Simulation summary

HSE12s run on Cu2SnTe3 (Imm2), (010)-plane biaxial strain: +3% finished: volume = 30 Å³/atom
HSE06 hybrid DFT run on A15 Ta3Pt finished: calculated band gap = 0.0 eV; vs experimental value: band gap 0 eV (A15, a metal, no gap)
r2SCAN meta-GGA run on vanadium diselenide (Pbca), cell parameters taken from HfSe2 (remark: without LO-TO splitting) finished: highest zone-center phonon frequency = 250 cm-1
HISS run on Co3Si (P6_3/mmc), [0001] axis strained uniaxially by -1.2% finished: calculated band gap = 0.0 eV; vs experimental value: unstrained Co3Si (phase not stated): band gap 0 eV (metallic, no gap)